a-GaZnO (Ga:Zn = 5:1), Ga atom (with a share of the trapped electrons; neighbours O at 1.88, 1.89 and 1.90 Å; nearest metal Ga at 2.51 Å; 2.52 Å from the defect) at interstitial H (charge -1; as a hydroxyl; nearest metals Zn at 2.5 Å, Ga at 2.5 Å, Ga at 2.5 Å, Ga at 2.6 Å and Ga at 2.8 Å) by r²SCAN (remark: a learned potential made the glass; metals trap two of the electrons; includes a lasting rearrangement of the glass) -> increase in s-electron count within the atomic sphere relative to the same atom without the defect 0.08
β-N4Si3 in P63/m, No. 176, (Al_Si–C_Si) defect complex, net spin 0 μB at charge -1 and 1 μB at charge -2 by HSE06 (remark: the pair isn't bound at some charges) -> double acceptor level (−/2−) above E_v 4.57 eV, double acceptor level (−/2−) below E_c 1.20 eV
hafnium carbide HfC in Fm-3m, No. 225, Co in solid solution, rich limits set by the pure elements or spontaneous vacancies, ignoring other compounds by PBEsol on r²SCAN geometries (remark: the same calculation in r2SCAN missed its lab check; this route is in doubt) -> equilibrium activation energy Q for diffusion via Hf vacancies in the Hf-rich limit, measured from its lowest-energy site 11.64 eV, Q (V_C mechanism, equilibrium, Hf-rich, from the most stable site) 1.99 eV, Q (V_Hf mechanism, equilibrium, C-rich, from the most stable site) 9.27 eV, equilibrium activation energy Q for diffusion via C vacancies in the C-rich limit, measured from its lowest-energy site 4.49 eV
O vacancy with 2 N in place of 2 O beside it near the interface of amorphous Al2O3 on β-Ga2O3(-201), 1.1 Å into the β-Ga2O3 from interface 1 by HSE06 (remark: one site in one model; involves a charge at which two N have bonded as N2 or its anion; the defect moves or rebonds away from this site) -> net spin magnetic moment in charge state +3 1 Bohr magnetons, highest Hirshfeld atomic spin density, on N, q = +3 0.52 Bohr magnetons
α-cristobalite SiO2(101) with 4.9 single silanols per nm², reaction O-H* + CrO2Cl2 → O-CrO2Cl* + HCl (first ligand exchange), 1.63 nm² cell by RPBE//r²SCAN+rVV10 (remark: r2SCAN+rVV10 missed its lab check on barriers) -> energy barrier measured from the adsorbed state 0.88 eV, E_TS relative to separated reactants 1.05 eV, E_a,rev (from adsorbed products) 0.57 eV, overall barrier height, largest energy difference between any state and a later, higher one, counting desorption 1.05 eV
cobalt interstitial embedded in the layer of an unsupported 1T-HfS2 monolayer by HSE06 (remark: a further charge may be stable) -> exclusively stable charge state 0.00 e
amorphous In-Ga oxide (In:Ga = 3:1), O atom (neighbours In at 2.14 Å (which has 5 O), In at 2.17 Å (6 O), In at 2.26 Å (6 O), In at 2.40 Å (6 O)), defect-free, quenched sample 4, 1 eV broadening, energy scale calibrated to ZnO's measured peak by r²SCAN with a full core hole (remark: not checked against measurements; a learned potential made the glass) -> oxygen K-edge photoabsorption cross section at peak 1 of 2 1.03 Mb, O K-edge XAS peak cross-section (peak 2 of 2) 0.97 Mb
an O vacancy near the interface of SiO2 on Si(001) (model 3), 0.9 Å into the Si from interface 1, total charge 0, reaction: among the atoms of Si-Si + NH3, a step that breaks N-H and forms Si-H by HSE06 + transition-state theory with a kT/h prefactor (remark: one path at one site in one model; a more direct path may be much lower; not checked against measurements) -> order of magnitude, log10(k/s⁻¹), of the forward rate with zero-point vibrational energy correction at 125 °C 9.2, order of magnitude, log10(k/s⁻¹), of the forward rate with zero-point vibrational energy correction at 400 °C 10.9, base-10 logarithm of the reverse rate constant (s⁻¹) including zero-point energy at 125 °C 3.5, base-10 logarithm of the reverse rate constant (s⁻¹) including zero-point energy at 400 °C 7.6
Ga2O3 glass, reaction Ga-O + H2S → Ga-SH + H-O of one molecule with one Ga-O bond, mean over 2 typical bonds by rev-vdW-DF2 on r²SCAN+rVV10 geometries (remark: barely checked against measurements; a learned potential made the glass; probably about 0.2 eV too low, to judge by coupled cluster on molecules; the search is unsure in glasses with a metal; many such bonds gave no path; the molecule may have easier ways to react; at some sites the attacked bond doesn't fully break) -> E(TS) − E(free molecule) − E(empty glass) 2.48 eV
amorphous oxide with a metal composition of In:Ga:Zn = 4:2:3, In atom (bonded to 6 O; 3.69 Å from the defect) at an O vacancy with one H 3.7 Å away (charge -1; as H on metal; the missing O was bonded to 1 In, 1 Ga and 2 Zn; the metals nearest to the vacant site are Zn at 1.6 Å, In at 2.0 Å, In at 2.2 Å, Zn at 2.3 Å and Ga at 3.0 Å) by r²SCAN (remark: such values missed their lab check, which had only other elements; a learned potential made the glass; it may ionize in a larger cell; metals trap two of the electrons, and in HSE06 such forms are almost never as stable as charge +1; the sign means little, as η is near 1) -> ¹¹⁵In nuclear quadrupole coupling constant (C_Q) 103 MHz, asymmetry parameter η of the electric field gradient tensor 0.94
Al(Me-amd)I2 adsorbed on Al-terminated θ-CuAl2(001), Me-amd: N,N'-dimethylacetamidinate by detailed balance with unit sticking on optB88-vdW//rev-vdW-DF2 (remark: the same calculation in rev-vdW-DF2 missed its lab check on binding energies) -> desorption rate constant at 200 °C, log10(k/s⁻¹) -0.9
monoclinic HfO2 in P21/c, No. 14, (La_Hf–Li_i) defect complex, charge +2, spin 1, about C1 symmetry, nucleus: Hf with 7 O at 2.04 to 2.20 Å and 1 Li at 2.51 Å, 2.08 Å from the atom with the most spin by PBEsol on HSE06 geometries -> Voronoi spin population of the atom -0.013 electrons
the reaction Al(CH3)2Cl* → Al(CH3)2* + Cl* on Al/Ni-terminated NiAl(110) precovered with 2.4 dmap per nm², 1.64 nm² cell, dmap: 1-dimethylamino-2-propoxide by harmonic transition-state theory on RPBE//rev-vdW-DF2 (remark: the layer has a lower arrangement that the search missed; may be too fast, as any rise to the separated fragments isn't counted) -> base-10 logarithm of the forward reaction rate constant in s⁻¹ at 200 °C 10.0, base-10 logarithm of the forward reaction rate constant in s⁻¹ at 300 °C 10.5, base-10 logarithm of the forward reaction rate constant in s⁻¹ at 400 °C 10.8
Si2H6* → SiH3SiH2* + H* on NiSi(111) (Ni/Si-terminated) with 0.6 nm⁻² of preadsorbed 1,4-diisopropyl-1,4-diazabutadiene, 1.54 nm² cell, iPr-dad: 1,4-diisopropyl-1,4-diazabutadiene by optB88-vdW//rev-vdW-DF2 (remark: not checked against measurements; an adsorbed state may be short-lived) -> reaction energy for separately adsorbed reactants and products -1.45 eV
a shorted capacitor of polar (Pca21) ZrO2 (001) between Pt(111) electrodes, 8 cation planes thick, fcc Pt strained to fit the film, abrupt single-domain model, polarization counted from cubic fluorite by r²SCAN+rVV10 (remark: this method missed its lab check; the electrode is strained by up to 5.3%; an electrode reconstructed; includes any change in the interface's bonding) -> n-type Schottky barrier for P away from the electrode relative to P toward it -0.41 eV, effective interfacial screening length -0.030 angstrom
freestanding (001)-oriented tetragonal ZrO2 (P42/nmc) thin film with a thickness of 6 cation layers, indexed on a 3.6 × 3.6 × 5.2 Å cell, with 1 HCl taken up on each face per 26 Å² cell by r²SCAN+rVV10 (remark: not checked against measurements; the film left that phase as it relaxed, and what it became depends on the search; the bare film is only metastable) -> adsorption energy per HCl relative to the bare film (negative if favorable) -1.814 eV
aluminum nitride AlN in F-43m, No. 216, in tension along [110], other stresses relaxed by r²SCAN (remark: not checked against measurements) -> critical engineering strain ε_c at peak tensile stress 18.6 %
amorphous oxide with a metal composition of In:Ga:Zn = 2:1:2, O atom (bonded to 2 In and 2 Zn; 2.96 Å from the defect) at an O vacancy holding one H (charge +1; as H on metal; the missing O was bonded to 1 Ga and 3 Zn; nearest metals Zn at 2.0 Å, Zn at 2.2 Å, Ga at 2.3 Å, Zn at 2.7 Å and Zn at 3.3 Å) by LAK on r²SCAN geometries (remark: such values missed their lab check; a learned potential made the glass) -> ¹⁷O quadrupole coupling C_Q (eQV_zz/h) 3.52 MHz
sublimation 1/2 Ga2(C5H4N)2(Me)4(s) → GaC7H10N(g) (C5H4N has SMILES [c-]1ccccn1), molecular crystal, space group C2/c, 4 formula units per primitive cell, an ordered model of a disordered crystal by r²SCAN+rVV10//rev-vdW-DF2 (remark: the same calculation in rev-vdW-DF2 missed its lab check on differences between like compounds) -> energy of sublimation in the static-lattice approximation 176.8 kJ/mol, sublimation enthalpy ΔH_sub at 298 K 168.6 kJ/mol
gas-phase dissociative electron attachment e⁻ + MnCp(CO)2(OH2) → Mn(CO)2(OH2) + Cp⁻ by ωB97M-V//ωB97X-D3(BJ) (remark: not checked against measurements; the double hybrid and the other functionals disagree; spin-contaminated) -> thermodynamic threshold (T = 0 K) 2.04 eV
single Cs atom on freestanding 1T-HfSe2 monolayer with one Se vacancy in the top Se layer by rev-vdW-DF2 on r²SCAN+rVV10 geometries (remark: the same calculation in r2SCAN+rVV10 missed its lab check; may not be converged) -> transition-state energy relative to the isolated atom, for passage through the sheet 2.84 eV, energy at the top of the pass-through path measured from the adatom state on the pristine monolayer 5.54 eV
W in Pm-3n, No. 223, diffusion of interstitial chlorine by RPBE on rescaled r²SCAN geometries (remark: not checked against measurements) -> activation barrier for 3D migration neglecting zero-point vibrational energy 0.96 eV, energy barrier to diffusion in 3D with zero-point vibrational energy from r2SCAN 0.94 eV
3C-CSi in F-43m, No. 216, Be_Si defect, 3C polytype, charge 0, spin 1, about C2v symmetry, nucleus: Si with 4 C at 1.87 to 1.90 Å, 1.87 Å from the atom with the most spin, mean of 4 alike by r²SCAN on HSE06 geometries (remark: the isotropic part lacks core polarization) -> ²⁹Si Fermi contact term 11.5 MHz, anisotropic HF interaction constant b for ²⁹Si (defined by A∥ = a + 2b) -0.48 MHz
gaseous AsHBr, name: bromohydridoarsenic by G0W0@ωB97X-D3(BJ)//ωB97X-D3(BJ) (remark: not checked against measurements) -> binding energy of the occupied level numbered 1 from the HOMO, degenerate sets counted once 8.9 eV, binding energy of the occupied level numbered 2 from the HOMO, degenerate sets counted once 10.4 eV, binding energy of the occupied level numbered 3 from the HOMO, degenerate sets counted once 11.1 eV, binding energy of the occupied level numbered 4 from the HOMO, degenerate sets counted once 11.8 eV, binding energy of the occupied level numbered 5 from the HOMO, degenerate sets counted once 12.0 eV, binding energy of the occupied level numbered 6 from the HOMO, degenerate sets counted once 13.2 eV
CH2 on C2H5-precovered Ru(0001) (5.9 C2H5/nm²), 1.02 nm² cell by rev-vdW-DF2 (remark: the layer rearranges into a higher form than its reference, and a lower one may exist) -> sum of net atomic Bader charges over the adsorbate -0.47 e, ΔΦ_ads 0.05 eV, highest harmonic vibrational frequency of the adsorbate 2915 cm⁻¹
amorphous oxide with a metal composition of In:Ga:Zn = 2:3:1, O atom (bonded to 2 In and 2 Ga; 3.81 Å from the defect) at interstitial H (charge -1; as a hydroxyl; nearest metals Ga at 2.3 Å, Ga at 2.3 Å, Ga at 2.7 Å, In at 2.8 Å and In at 2.9 Å) by r²SCAN (remark: not checked against measurements; a learned potential made the glass; metals trap two of the electrons, and in HSE06 such forms are almost never as stable as charge +1; without the cell's charged background, about 0.2 eV higher per unit of positive charge; with the core hole its sign may differ) -> initial-state O 1s core-level binding energy shift relative to the O average in the defect-free film 0.00 eV, initial-state ΔBE(O 1s) vs. the same atom without the defect 0.46 eV
free-standing SnO2 in the rutile structure (P42/mnm, (110) slab, thickness = 4 cation layers), 2×1 cell, with 1 × (3 O replaced by 2 N) on each face per 43 Å² cell by r²SCAN+rVV10 (remark: not checked against measurements; the k-mesh can miss a band edge) -> energy from the valence band maximum to the vacuum level (average of both surfaces) 6.52 eV, E_ea averaged over the two sides 5.96 eV, theoretical band-gap energy (counting any surface states) 0.6 eV
the gas-phase abstraction Co(Me-amd)2 + H → Co(CH3NC(CH2)NCH3)(Me-amd) + H2, Me-amd: N,N'-dimethylacetamidinate by r²SCAN-D4//ωB97X-D3(BJ) (remark: the same calculation in ωB97M-V missed its lab check on activation energies) -> activation enthalpy at 298 K (from separated reactants, quintet path) 2.8 kJ/mol
reaction Al(N(CH3)2)(Me-amd)* → Al(N(CH3)2)* + Me-amd* on Al-terminated Ni2Al3(10-11), Me-amd: N,N'-dimethylacetamidinate by r²SCAN+rVV10//rev-vdW-DF2 (remark: this method puts whole depositions too far uphill) -> reaction energy for separately adsorbed reactants and products -0.27 eV
theta-Al2O3, (Hf_Al–Mg_Al) defect complex, in its lowest form at each charge by r²SCAN (remark: the supercell may bias an open shell's anisotropy; not checked against measurements) -> lowest principal value of the elastic dipole tensor for q = -1, E_F = E_VBM (positive = expansive) 15.3 eV, second-largest principal value of the elastic dipole tensor P_ij at q = -1 with the Fermi level at the valence band edge (positive sign for expansion) 21.3 eV, highest principal component of the elastic dipole tensor, P_max (charge state -1, Fermi level at the valence band maximum, positive for expansion of the host) 26.8 eV
hydrolysis of the Si–O bond in the SiO2 cluster model Si(OH)2F-OSiH3 by H2O in aqueous solution, 4 further explicit waters, in pure water, associative path by ωB97M-V/SMD//B3LYP-D4 (remark: this method missed its lab check) -> gas-phase electronic contribution to ΔG‡ at 25 °C -9.9 kJ/mol, continuum solvation contribution to ΔG‡ at 25 °C -3.0 kJ/mol, zero-point component ΔE_ZPE of the Gibbs activation energy at 25 °C 9.5 kJ/mol, thermal enthalpy component of the free energy barrier at 25 °C -7.4 kJ/mol, contribution of the entropy of activation to ΔG‡ at 25 °C (−TΔS‡) 66.3 kJ/mol
gaseous Fe(NO)2, name: dinitrosyliron by binary-encounter-Bethe (BEB) theory on Hartree-Fock orbitals with an ωB97M-V threshold (remark: not checked against measurements; its ionization threshold is unsure; spin-contaminated) -> total ionisation cross section σ_ion for 70 eV electrons 8.29 Å², total ionisation cross section σ_ion for 100 eV electrons 8.59 Å², total ionisation cross section σ_ion for 200 eV electrons 7.61 Å², total ionisation cross section σ_ion for 500 eV electrons 4.94 Å², total ionisation cross section σ_ion for 1000 eV electrons 3.14 Å²